Q: What does DFT-PBE give for Ga2In2SeTe3 [No. 42] (+1.5% (100) biaxial strain)?
A: The hole mass (harmonic mean over directions) is 0.349 m_e, the energy relative to the unstrained cell is 1.414 meV/atom and the mean in-plane stress, positive in tension is 0.511 GPa.

Q: What does rSCAN give for Ba2AlTaO6 [P4/mmm] (remark: doubtful)?
A: The hole mass (harmonic mean over directions) is 1.380 m_e.

Q: What does r²SCAN+D3(BJ) give for β-BiI [No. 12]?
A: The hole mass (harmonic mean over directions) is 0.495 m_e.

Q: What does PBE+U give for GaAlCu2Se4 [No. 164]?
A: The hole mass (harmonic mean over directions) is 0.513 m_e.

Task: estimate the DFT-PBEsol result for GeZrO4 [No. 65].
Answer: hole mass (harmonic mean over directions) 1.686 m_e, shear modulus (Hill average) 107.1 GPa, Young's modulus (Hill average) 276.0 GPa, Poisson's ratio (Hill average) 0.289 and longitudinal speed of sound in a polycrystal 7.978 km/s

Q: What does rSCAN give for gamma-CuI [F-43m]?
A: The hole mass (harmonic mean over directions) is 0.485 m_e, the shear modulus (Hill average) is 15.24 GPa, the Young's modulus (Hill average) is 40.88 GPa, the elastic constant C11 is 54.66 GPa and the elastic constant C12 is 37.09 GPa.
Experiment gives it a hole mass of 1.4 m_e (γ), a C11 of 45.1 GPa (sphalerite) and a C12 of 30.7 GPa (sphalerite).

Task: estimate the MS2 result for AgBi2S3Br [P21/m] (-2.4% uniaxial strain along [100]).
Answer: hole mass (harmonic mean over directions) 0.494 m_e

Q: What does DFT-PBE give for GaIn2AlO6 [No. 187] (remark: doubtful)?
A: The hole mass (harmonic mean over directions) is 1.914 m_e.

Q: What does DFT-r2SCAN give for GaAl5As6 [Cm]?
A: The hole mass (harmonic mean over directions) is 0.242 m_e.

Q: What does PBE+D3(BJ) give for Mo4Se5Te3 [Cm]?
A: The hole mass (harmonic mean over directions) is 1.221 m_e.

Q: What does mBJ give for InB5N6 [No. 8] (remark: doubtful)?
A: The hole mass (harmonic mean over directions) is 1.135 m_e.

Task: estimate the r²SCAN+D4 result for cuprite Cu2O (+4.5% [001]/[110] shear strain).
Answer: hole mass (harmonic mean over directions) 0.506 m_e
Experimentally, unstrained Cu2O (Pn-3m) has a hole mass of 0.58 m_e (cyclotron resonance).